Calculated properties

crystal & space group & case & theory & remark & result \\
\hline
GaAs & F-43m, #216 & substitutional Ga on the As site at the As core of the undissociated 60° dislocation, Burgers vector 1/2⟨110⟩, line along ⟨110⟩, glide plane (111), core structure: glide set, with a 5/7 ring and a single period, one defect per 16.0 Å of line & HSE06 on r2SCAN geometries & not checked against measurements & charge transition level ε(-1/-2) in the bulk, relative to the VBM 0.73 eV \\
SiC & F-43m & W on Si's site at the Si core of the Lomer edge dislocation, Burgers vector 1/2⟨110⟩, line along ⟨110⟩, glide plane (001), core structure: 5/7 ring, one defect per 12.3 Å of line & DFT-r2SCAN & not checked against measurements; the crystal between the cell's cores is strongly sheared & charge transition level ε(+2/+1) at the dislocation core, relative to the bulk VBM 0.82 eV; charge transition level ε(+1/0) at the dislocation core, relative to the bulk VBM 1.28 eV; charge transition level ε(+2/+1) in the bulk, relative to the VBM 0.81 eV; charge transition level ε(+1/0) in the bulk, relative to the VBM 1.39 eV \\
InP & F-43m, #216 & substitutional Ni on the In site at the P core of the Lomer edge dislocation, Burgers vector 1/2⟨110⟩, line along ⟨110⟩, glide plane (001), core structure: 5/7 ring, one defect per 16.7 Å of line & DFT-r2SCAN & not checked against measurements; the crystal between the cell's cores is strongly sheared & charge transition level ε(0/-1) in the bulk, relative to the VBM 0.40 eV \\
Si & Fd-3m & Pd on Si's site at the 90° Shockley partial, Burgers vector 1/6⟨112⟩, line along ⟨110⟩, glide plane (111), core structure: glide set, with the double-period reconstruction, one defect per 15.4 Å of line & HSE06 on r2SCAN geometries & not checked against measurements & charge transition level ε(0/-1) in the bulk, relative to the VBM 0.87 eV \\
AlAs & F-43m & Fe on Al's site at the Al core of the 90° Shockley partial, Burgers vector 1/6⟨112⟩, line along ⟨110⟩, glide plane (111), core structure: glide set, with the double-period reconstruction, one defect per 16.1 Å of line & HSE06 on r2SCAN geometries & not checked against measurements; includes the potential of a charged line, which depends on the cell & charge transition level ε(+1/0) at the dislocation core, relative to the bulk VBM 1.32 eV; charge transition level ε(0/-1) at the dislocation core, relative to the bulk VBM 1.46 eV \\
ZnS & F-43m & N on S's site at the S core of the 30° Shockley partial, Burgers vector 1/6⟨112⟩, line along ⟨110⟩, glide plane (111), core structure: glide set, unreconstructed, one defect per 15.2 Å of line & HSE06 on r2SCAN geometries & not checked against measurements; includes the potential of a charged line, which depends on the cell & charge transition level ε(+1/0) at the dislocation core, relative to the bulk VBM 1.94 eV; charge transition level ε(0/-1) at the dislocation core, relative to the bulk VBM 2.01 eV \\
BAs & F-43m, #216 & Cd_B substitutional defect at a 30° Shockley partial with B core, Burgers vector 1/6⟨112⟩, line along ⟨110⟩, glide plane (111), core structure: glide set, with its core atoms paired along the line, one defect per 13.5 Å of line & DFT-r2SCAN & not checked against measurements & charge transition level ε(0/-1) in the bulk, relative to the VBM 0.16 eV \\
ZnO & P63mc & Cu on Zn's site at the threading edge (a-type) dislocation, Burgers vector 1/3⟨11-20⟩, line along [0001], glide plane (1-100), core structure: 8 ring, one defect per 10.4 Å of line & DFT-r2SCAN & not checked against measurements & charge transition level ε(+1/0) in the bulk, relative to the VBM 0.09 eV \\